r2SCAN meta-GGA predicts that an atomically thin sheet of B1 N1 has an electron affinity of 0.79 eV.
TPSS gives an atomically thin sheet of F2 Ni1 an electron affinity of 5.38 eV.
r2SCAN+rVV10 predicts that an atomically thin sheet of Mo1 Se2 (+1% biaxial strain in its plane) has an electron affinity of 4.01 eV.
DFT (PBE) predicts that a sheet of MoW3S8 has an electron affinity of 3.75 eV.
DFT (PBE) predicts that an atomically thin sheet of Hf4 S10 Zr1 (+1% uniaxial strain in its plane, at right angles to a shortest lattice vector) has an electron affinity of 5.22 eV.
HSE06 hybrid DFT predicts that an atomically thin sheet of S1 Se1 V1 (+1% biaxial strain in its plane) (remark: doubtful) has an electron affinity of 5.89 eV.
RPBE gives an atomically thin sheet of Ga1 S1 (+1% uniaxial strain in its plane, at right angles to a shortest lattice vector) an electron affinity of 3.75 eV.
HSE06@PBE predicts that a sheet of GeBi2STe3 (remark: doubtful) has an electron affinity of 4.71 eV.
DFT (PBE) predicts that an atomically thin sheet of Pb1 S2 Se2 Sn3 (remark: doubtful) has an electron affinity of 3.28 eV.
HSE06 hybrid DFT predicts that a sheet of ZrSnS2Se2 (-1.5% biaxial strain in its plane) (remark: doubtful) has an electron affinity of 6.00 eV.
PBE+rVV10L predicts that an atomically thin sheet of Bi1 Sb1 Te3 has an electron affinity of 4.48 eV.
HSE06 hybrid DFT predicts that an atomically thin sheet of Bi2 Ge1 Te4 (+1% biaxial strain in its plane) (remark: doubtful) has an electron affinity of 4.92 eV.
r2SCAN meta-GGA predicts that an atomically thin sheet of Mo1 S1 Se1 has an electron affinity of 4.20 eV.
DFT-LDA gives an atomically thin sheet of F4 Si1 an electron affinity of 3.78 eV.
DFT-LDA predicts that an atomically thin sheet of Bi5 S9 Sb1 has an electron affinity of 5.64 eV.
HSE06@PBE predicts that an atomically thin sheet of In6 S1 Se5 (-2.4% biaxial strain in its plane) (remark: doubtful) has an electron affinity of 3.78 eV.
rev-vdW-DF2 predicts that a sheet of GeBi2Se2Te2 (remark: doubtful) has an electron affinity of 4.39 eV.
r2SCAN meta-GGA gives a sheet of HfS3 (+2.4% biaxial strain in its plane) an electron affinity of 4.68 eV.
DFT (PBE) predicts that an atomically thin sheet of In1 S1 has an electron affinity of 4.65 eV.
HSE06@PBE predicts that an atomically thin sheet of Hf1 S1 Se5 Sn2 (+1% uniaxial strain along a shortest lattice vector) (remark: doubtful) has an electron affinity of 5.43 eV.
LAK gives an atomically thin sheet of Ge1 S1 Se1 (-1.5% biaxial strain in its plane) (remark: doubtful) an electron affinity of 5.69 eV.
r2SCAN+D4 gives an atomically thin sheet of Ga1 P1 an electron affinity of 3.54 eV.
r2SCAN meta-GGA predicts that an atomically thin sheet of S1 Se1 Zr1 (+1.5% biaxial strain in its plane) (remark: doubtful) has an electron affinity of 5.00 eV.
HSE06@PBE gives a sheet of GeSn3O4 an electron affinity of 2.48 eV.
HSE06 hybrid DFT gives a sheet of Sb2OS2 (+1.2% uniaxial strain in its plane, at right angles to a shortest lattice vector) an electron affinity of 3.16 eV.
DFT (PBEsol) predicts that an atomically thin sheet of Mo1 Te4 W1 (-2% biaxial strain in its plane) has an electron affinity of 3.63 eV.
HSE06 hybrid DFT predicts that a sheet of YI3 (on the lattice of BiI3) has an electron affinity of 3.11 eV.
PBE0@PBE predicts that a sheet of InSe (+3% biaxial strain in its plane) has an electron affinity of 4.46 eV.
HSE06 hybrid DFT predicts that an atomically thin sheet of S3 Sb2 (+1% biaxial strain in its plane) has an electron affinity of 4.58 eV.
WC predicts that an atomically thin sheet of Hf1 S4 Se2 Sn2 (+2.4% biaxial strain in its plane) (remark: doubtful) has an electron affinity of 5.88 eV.
revPBE gives an atomically thin sheet of Sb2 Se1 Te2 an electron affinity of 3.92 eV.
DFT (PBE) gives an atomically thin sheet of Sc2 Te3 (+2% uniaxial strain along a shortest lattice vector, other dimensions held) an electron affinity of 4.72 eV.